DFT results

When Ba2SrHf3O9 (P4/mmm) is calculated with MACE-MPA-0 (machine-learned potential), the modulus of rigidity (Hill average) is 97.21 GPa, the modulus of elasticity (Hill average) is 242.7 GPa, the elastic stiffness constant C11 is 311.4 GPa, the elastic stiffness constant C12 is 87.06 GPa, the elastic stiffness constant C13 is 85.22 GPa and the elastic stiffness constant C33 is 310.0 GPa.